{"compound": "amorphous Al34B34Si32 oxynitride with 31% N", "method": "DFT (r2SCAN)", "remark": "a learned potential made the glass", "ε(0)": 6.42}
{"compound": "non-crystalline In0.91Hf0.09O1.545", "method": "DFT (r2SCAN)", "remark": "a learned potential made the glass", "ε(0)": 17.6}
{"compound": "non-crystalline Si0.83Ti0.17O2", "method": "DFT (r2SCAN)", "remark": "a learned potential made the glass", "ε(0)": 4.74}
{"compound": "non-crystalline Zr0.37La0.31Al0.25Nb0.07O1.755", "method": "DFT (r2SCAN)", "remark": "a learned potential made the glass", "ε(0)": 19.4}
{"compound": "non-crystalline H17O9Si74 (2.351 g/cm3)", "method": "DFT (r2SCAN)", "remark": "a learned potential made the glass", "ε(0)": 12.7}
{"compound": "non-crystalline Al0.89Hf0.11O1.555", "method": "DFT (r2SCAN)", "remark": "a learned potential made the glass", "ε(0)": 9.06}
{"compound": "amorphous Si74Y15Ge11 oxide", "method": "DFT (r2SCAN)", "remark": "a learned potential made the glass", "ε(0)": 5.45}
{"compound": "amorphous Zr69Ti31 oxide", "method": "DFT (r2SCAN)", "remark": "a learned potential made the glass", "ε(0)": 24.0}